First-principles data

formula  system  functional  remark  result
Sn_6 on bare β-Mo2N-type tetragonal W2N(001)  without surface reaction  r²SCAN+rVV10  this method missed its lab check; the program warned about an electronic state; the slab's magnetism may be an artefact; the surface is metastable, as it has a lower form  energy of the heaped or upright form less the flat-lying form 0.00 eV
clean molybdenum (110) surface  Mo(CO)6 adsorbed on a full inhibitor layer of butyl(dimethylamino)dimethylsilane (bound by SiMe2(nBu)(NMe2) → SiC8H20N* + ½ H2; 2.0 per nm²), less one molecule per cell,, cell footprint 1.54 nm²  transition-state theory on optB88-vdW//r²SCAN+rVV10  not checked against measurements; with estimated vibrations  log10(k_des/s⁻¹) for molecular desorption at 150 °C 11.6
Ni_3 cluster on the clean distorted cubic TaN(100) surface  lowest-energy structure found, unreacted with the surface  RPBE  the same calculation in r2SCAN+rVV10 missed its lab check; a soft, vacancy-free slab, unlike the real crystal  cluster binding energy per atom vs. separated adatoms on the surface (positive = bound) 0.44 eV; reaction energy for cluster(N) → cluster(N−1) + isolated adatom, all adsorbed 0.68 eV; formation energy per metal atom (reference: bulk metal) 0.97 eV; energy released per atom on forming the adsorbed cluster from free gas-phase atoms (positive if exothermic) 3.17 eV
hydroxylated monoclinic ZrO2(-111), with 4.5 bridging OH per nm²  HfCl4 adsorbed on a full inhibitor layer of aniline (bound by aniline + OH* → C6H6N* + H2O; 2.3 per nm²), less one molecule per cell,, 1.33 nm² cell, gas at 10 Pa  transition-state theory on optB88-vdW//r²SCAN+rVV10  not checked against measurements; with estimated vibrations  log10(equilibrium coverage) of the molecularly adsorbed species at 250 °C, as a fraction of sites and with reactions neglected 0.0